{"compound": "orthorhombic Al4CO4(110)/hexagonal AlN(10-10)", "method": "r2SCAN+rVV10", "work of separation [J m⁻²]": 1.64, "shortest nearest-neighbor distance across the interface [Å]": 1.83, "interface dipole (ID) [eV]": 0.691}
{"compound": "orthorhombic LaRh(010)/cubic Li2S(111)", "method": "r2SCAN+rVV10", "shortest nearest-neighbor distance across the interface [Å]": 2.52, "interface dipole (ID) [eV]": 1.13}
{"compound": "trigonal BaMg2Sb2(0001)/rhombohedral Al2O3(0001) stack", "method": "r2SCAN+rVV10 with HSE06 band edges", "valence band offset of BaMg2Sb2 with respect to Al2O3 [eV]": 4.31, "conduction band offset of BaMg2Sb2 with respect to Al2O3 [eV]": -2.72}
{"compound": "columbite CaNb2O6(010)/scheelite CaWO4(001) stack", "method": "r2SCAN+rVV10 with HSE06 band edges", "valence band offset of CaNb2O6 with respect to CaWO4 [eV]": -0.0795, "conduction band offset of CaNb2O6 with respect to CaWO4 [eV]": -0.376}
{"compound": "cubic MgAu(100)/tetragonal Ba3SiO5(001)", "method": "r2SCAN+rVV10", "shortest nearest-neighbor distance across the interface [Å]": 2.03, "interface dipole (ID) [eV]": 3.53}
{"compound": "tetragonal Ni3P(101)/TiSi2(010) (Fddd)", "method": "r2SCAN+rVV10", "work of separation [J m⁻²]": 3.82, "shortest nearest-neighbor distance across the interface [Å]": 2.19, "work function of Ni3P minus that of TiSi2 [eV]": 0.689}
{"compound": "Ba3Mo2O9", "space_group": "R-3m", "method": "G0W0 with spin-orbit coupling", "calculated E_gap [eV]": 3.62}
{"compound": "rhombohedral RbTmS2(0001)/rhombohedral Al2O3(0001) stack", "method": "r2SCAN+rVV10 with HSE06 band edges", "remark": "4f levels left out", "valence band offset of RbTmS2 with respect to Al2O3 [eV]": 2.61, "conduction band offset of RbTmS2 with respect to Al2O3 [eV]": -2.41}